{"formula": "Sr2BaGa", "sg": "P4mm", "xc": "MS1", "computed energy band gap [eV]": 0.00}
{"formula": "Rb₂PdClF₂Br", "sg": "Amm2", "xc": "PET-MAD-S 1.6+D3(BJ) (machine-learned potential)", "G_VRH [GPa]": 12.14, "E_VRH [GPa]": 30.92, "max. Γ phonon freq. (computed cell) [1/cm]": 474.4, "alloy formation enthalpy from the Amm2 parent compounds Rb₂PdF₃Br and Rb₂PdCl₃Br [meV atom⁻¹]": 2.883, "Voigt-Reuss-Hill Poisson ratio ν_VRH": 0.273, "longitudinal wave velocity of the polycrystalline aggregate [km s⁻¹]": 3.056}
{"formula": "BaAu₂InSn", "sg": "I4̄m2", "xc": "PET-MAD-S 1.6 (machine-learned potential)", "remark": "without LO-TO splitting", "highest optical phonon frequency at Γ [1/cm]": 130}
{"formula": "ZrPd2Hg", "sg": "Fmmm", "xc": "r2SCAN", "a-axis length [Å]": 5.961, "unit-cell edge length b [Å]": 5.958, "unit-cell edge length c [Å]": 7.875, "mass density [g/cm3]": 11.99, "average nearest-neighbor distance [Å]": 2.884, "mean nearest-neighbour (NN) distance of mercury for a coordination number of 12 [Å]": 2.916}